First-principles data

Task: estimate the Boltzmann equation in PET-OMat, on a structure that the potential relaxed and DFT didn't result for La3Re2O10 in C2/m (temperature: 300) (remark: without scattering by spins).
Answer: MLIP-based phonon thermal conductivity in the b direction at 300 K from Boltzmann transport theory 2.40 W/mK and c-axis lattice thermal conductivity at 300 K from the Boltzmann transport equation with a machine-learned potential 1.94 W/mK